Simulation summary

[r2SCAN+rVV10] Ni3RuSi2 (space group Pmc2_1, orthorhombic): work of adhesion to Ru(0001) (r2SCAN+rVV10) = 4.88 J/m2, ratio of work of adhesion to work of cohesion for the interface with Ru(0001) (DFT, r2SCAN+rVV10) = 0.757
[r2SCAN+rVV10] NiAlGe (space group F-43m): work of adhesion to Ru(0001) (r2SCAN+rVV10) = 3.78 J/m2
[r2SCAN+rVV10] niobium tin carbide MAX phase, partner: Ru(0001): work of adhesion to Ru(0001) (r2SCAN+rVV10) = 5.60 J/m2
[r2SCAN+rVV10] Zr3InC2 (space group P63/mmc): work of adhesion to Ru(0001) (r2SCAN+rVV10) = 4.86 J/m2
[r2SCAN+rVV10] NbWNi6 (space group Pmm2, orthorhombic): work of adhesion to Ru(0001) (r2SCAN+rVV10) = 4.79 J/m2, ratio of work of adhesion to work of cohesion for the interface with Ru(0001) (DFT, r2SCAN+rVV10) = 0.743
[r2SCAN+rVV10] Nb3AlC2 (space group P6_3/mmc, hexagonal): work of adhesion to Ru(0001) (r2SCAN+rVV10) = 5.69 J/m2, ratio of work of adhesion to work of cohesion for the interface with Ru(0001) (DFT, r2SCAN+rVV10) = 0.883